Simulation summary

Fm-3m Pd(111) on P63/mmc Ti2AlC(0001)
functional: r2SCAN+rVV10
work of separation: 5.70 J/m²
smallest cross-interface atomic separation: 2.38 Å
Φ(Pd) − Φ(Ti2AlC): 0.56 eV

P63/mmc V2GaC(0001) on C2/c Pd5B2(201)
functional: r2SCAN+rVV10
work of separation: 4.61 J/m²
smallest cross-interface atomic separation: 2.22 Å
Φ(V2GaC) − Φ(Pd5B2): -0.04 eV

hexagonal La(0001) deposited on hexagonal MoS2(0001)
functional: r2SCAN+rVV10
remark: this method failed a lab check: work of separation
work of separation: 1.44 J/m²

cubic CdSe(100) deposited on Sr3Ti2O7(001)
functional: r2SCAN+rVV10
work of separation: 0.68 J/m²
smallest cross-interface atomic separation: 2.18 Å
interface dipole (ID): 2.04 eV

SrPd5(11-21) deposited on AlGaN2(010) [wurtzite (10-10)]
functional: r2SCAN+rVV10
remark: this method failed a lab check: work of separation
work of separation: 2.30 J/m²

ZrSi(111) deposited on MoSi2(101)
functional: r2SCAN+rVV10
work of separation: 2.78 J/m²
smallest cross-interface atomic separation: 2.26 Å
Φ(ZrSi) − Φ(MoSi2): -0.95 eV

Ti(10-10) deposited on LiTaO3(11-20)
functional: r2SCAN+rVV10
remark: this method failed a lab check: work of separation
work of separation: 3.09 J/m²

Ru(0001) on B-ended ReB2(0001) (rhenium diboride structure)
functional: r2SCAN+rVV10
work of separation: 4.15 J/m²
interfacial work of adhesion (bounded above by 2γ of the metal): 4.15 J/m²
contact angle: 74 °
interlayer distance at the interface: 1.81 Å

Mo(110)/Sr-terminated SrVO3(001)
functional: r2SCAN+rVV10
remark: the interface didn't stay intact
work of separation: 1.31 J/m²
interfacial work of adhesion (bounded above by 2γ of the metal): 1.31 J/m²
contact angle: 128 °
interlayer distance at the interface: 1.77 Å

P4/mmm PdHg(101) on P21/c As2Se3(010)
functional: r2SCAN+rVV10
remark: this method failed a lab check: work of separation
work of separation: 0.65 J/m²

P63/mmc Lu(10-10) on Pbam Y4C5(110)
functional: r2SCAN+rVV10
work of separation: 2.11 J/m²
smallest cross-interface atomic separation: 2.28 Å
Φ(Lu) − Φ(Y4C5): 0.01 eV

Pt5Se4(001) deposited on MgF2(110)
functional: r2SCAN+rVV10
remark: this method failed a lab check: work of separation
work of separation: 0.36 J/m²